Computed values

DFT (r2SCAN) gives TiNb6Rh (Cmmm) a calculated density of 8.55 g/cm3. DFT (r2SCAN) predicts that NaTcO(PO$_4$) (C2/c, monoclinic) has a valence-band separation E$_{v1}$ − E$_{v2}$ within the VBM spin channel of 0.00 eV. r2SCAN+rVV10 gives C7H4Cl4FGaO (P21/m) a mean atoms-in-molecules (AIM) basin volume for Ga of 10.5 Å^3, a mean atoms-in-molecules (AIM) basin volume for H of 6.0 Å^3, a mean atoms-in-molecules (AIM) basin volume for C of 10.5 Å^3, a mean atoms-in-molecules (AIM) basin volume for O of 15.2 Å^3, a mean atoms-in-molecules (AIM) basin volume for Cl of 32.8 Å^3 and a mean atoms-in-molecules (AIM) basin volume for F of 16.4 Å^3. DFT (r2SCAN) gives Cr$_6$AlSn (R-3, rhombohedral) a Cr-3d N(E$_F$) per eV per Cr atom of 0.45, an Al-3p N(E$_F$) per eV per Al atom of 0.38, a Sn-5s N(E$_F$) per eV per Sn atom of 0.055 and a Sn-5p N(E$_F$) per eV per Sn atom of 0.42. r2SCAN+rVV10 shifted to the HSE06 gap gives C$_{16}$H$_{10}$CuN$_{12}$ (P-1, triclinic) a static refractive index n(0) of 1.81, an electronic contribution to the dielectric constant of 3.28, an optical constant n at 589 nm of 1.86, a birefringence in the long-wavelength limit of 0.381, a Δn(589 nm) of 0.426 and an Abbe number V$_d$ of 23. DFT (r2SCAN) predicts that NaEuS2 (R-3m) has an elastic constant C$_{11}$ of 91.7 GPa, an elastic constant C$_{12}$ of 24.8 GPa, an elastic constant C$_{13}$ of 24.4 GPa, an elastic constant C$_{33}$ of 55.9 GPa, an elastic constant C$_{44}$ of 23.6 GPa and an elastic constant C$_{14}$ of 4.5 GPa. DFT (r2SCAN) predicts that cubic double perovskite Sr$_2$GaSbO$_6$ has a max. NQR freq. (O) of 1.96 MHz. r2SCAN+U predicts that Rb$_2$NiRhF$_6$ (I4/mmm, tetragonal) has an electron band mass of 2.80 m₀. DFT (r2SCAN) gives Nb$_3$Cr$_2$Ru (P4/mmm, tetragonal) an average interband dielectric loss factor ε″ over the 800–2500 nm band of 34. DFT (r2SCAN) predicts that ZrTaCo (Fddd, orthorhombic) has a mean Bader charge on zirconium atoms of 1.11 e, a mean Bader charge on tantalum atoms of 0.29 e and a mean Bader charge on cobalt atoms of -1.40 e. DFT (r2SCAN) predicts that Sc$_5$GeO$_5$ (C2/m, monoclinic) has an Im ε$_{inter}$ at ħω = 3 eV of 5.8 and an Im ε$_{inter}$ at ħω = 5 eV of 3.8. r2SCAN+rVV10 gives FrCeAuSe$_3$ (Cmcm, orthorhombic) a V/N of 30.6 Å³/atom. DFT (r2SCAN) predicts that La$_4$Ir$_3$Ga (Pmm2, orthorhombic) has a volume-normalized absorption cross section of a small nanosphere in water (400–700 nm) of 14 μm²/μm³ and a volume-normalized absorption cross section of a small nanosphere in water (700–1350 nm) of 4.7 μm²/μm³. r2SCAN+rVV10 predicts that TlAg2AsCl6 (R3) has a m$_e$* (DOS) of 1.4 m₀, an effective DOS N$_c$ (T = 300 K) of 4e+19 cm⁻³, an energy of the next conduction band above the lowest one of 0.16 eV, a valence-band hole effective mass of 2.0 m₀, a valence band DOS mass of 5.6 m₀ and an effective DOS N$_v$ (T = 300 K) of 3.3e+20 cm⁻³. r2SCAN+rVV10 gives AgHf$_4$Te$_8$ (F-43m, cubic) a DOS at E$_F$ of 0.35 per eV per atom. DFT (r2SCAN) gives Er$_4$Rh$_7$Sb$_6$ (Im-3m, cubic) an elastic constant C$_{11}$ of 208 GPa, an elastic constant C$_{12}$ of 100 GPa and an elastic constant C$_{44}$ of 66.8 GPa.